HSEsol gives Ge1 Se2 Sn1 [Pmn2$_{1}$] a computed band gap E$_{g}$ of 0.84 eV.

revTPSS gives B2 InRh (constrained to the ZrRh lattice) a computed band gap E$_{g}$ of 0.00 eV.